Calculated properties

Hf₂VS₃Se₃ (#8), nanosheet, 2 layers / HSE06+D3(BJ) (remark: doubtful) / calculated VBM–CBM gap: 0.39 eV
CoNiAs (#62) / DFT-LDA (remark: doubtful: it includes the strain energy of another functional's geometry) / formation energy from the elements: -0.23 eV per atom
HfZr₂C₃ (#139), (110) surface, 9.3 Å film / DFT-LDA / density of states N(E) averaged over approximately E_F ± 0.2 eV: 0.176 states/eV per atom
Sr₂Cu (#12), (010) surface, 6.4 Å film / DFT (PBEsol) / surface formation energy: 0.57 J m-2